Formula, Symmetry, System, Theory, Substitution energy [eV]
SnThRb2S4, P2/m, "Na_Rb (site 2 of 2), 1 out of 8", PET-OMat-S (machine-learned potential), 0.51
TiZnSiO5, Cc, "Bi_Si, 1 out of 4", DFT (r2SCAN), 7.73